Calculated properties

GaSe (gallium selenide), 2D form
functional: DFT-PBE
lowest optical phonon at the zone centre (negative if imaginary): 52.22 cm⁻¹

InVP2Cl2 (space group P-6m2)
functional: SCAN
remark: doubtful: it includes the strain energy of another functional's geometry
formation energy: -0.5 eV per atom

β-bismuth oxide
functional: PBE+D3(BJ)
calculated smallest direct gap: 1.573 eV
expt.: band gap = 2.58 eV (β, tetragonal)

Mo3WS8 (space group P-6m2, hexagonal), (0001) biaxial strain, ε = +1%
functional: DFT-PBE
hole mass (harmonic mean over directions): 0.652 m_e

SnSiO4 (space group P-42_1m, tetragonal), using the SnGeO4 cell parameters
functional: DFT-r2SCAN
hole mass (harmonic mean over directions): 1.674 m_e
shear modulus (Hill average): 99.08 GPa
Young's modulus (Hill average): 243.7 GPa
elastic constant C11: 217.2 GPa
elastic constant C12: 62.71 GPa

InBSb2 (space group R3m, rhombohedral)
functional: DFT-PBE
lowest optical phonon at the zone centre (negative if imaginary): 44.35 cm⁻¹

Co4FeCrGe2 (space group R-3m, rhombohedral), (0001) biaxial strain, ε = -1%
functional: DFT-PBEsol
remark: doubtful: the average over energy may be far from the value at the Fermi level itself, and can even change the other way
density of states within about 0.2 eV of the Fermi level: 0.566 states/eV per atom
spin polarisation near the Fermi level: 19.89 %

CrMoO6 (space group Amm2, orthorhombic)
functional: LAK
electron effective mass: 0.98 electron masses